First-principles data

compound	symmetry	theory	theoretical least direct gap [eV]	theoretical band gap with spin-orbit coupling [eV]
Cs<sub>3</sub>SbS<sub>3</sub>	P2<sub>1</sub>3	r²SCAN+rVV10	3.01	2.92
AgCuCdCl<sub>4</sub>	Imma	HSE06	2.11	2.10